Formula	Case	Functional	Remark	Result
amorphous Si3N4 with 4.3 NH2 and 4.3 NH per 100 Å² of surface	reaction N-H* + HfCl4 → N-HfCl3* + HCl at a full inhibitor layer of butanal (bound by butanal → C4H8O*; 0.9 per nm²), 1.16 nm² supercell, gas pressure 10 Pa	transition-state theory on rev-vdW-DF2//r2SCAN+rVV10	not checked against measurements; its edge-sharing tetrahedra may be unusually reactive; one patch of a glass that a learned potential made; the slab has a lower form; with estimated vibrations	−k_B d ln k_des/d(1/T) of the gaseous product at 250 °C 0.35 eV; log10[k_des(product) (s⁻¹)] at 250 °C 12.4
reaction SiCl2N(CH3)2* → SiClN(CH3)2* + Cl* on Si-terminated ZrSi2(021) (axes c < a < b)	-	r2SCAN+rVV10//rev-vdW-DF2	the same calculation in rev-vdW-DF2 missed its lab check; the barrier may be too low, as DFT didn't follow the whole path	activation energy (E_a) relative to the adsorbed reactant state 0.42 eV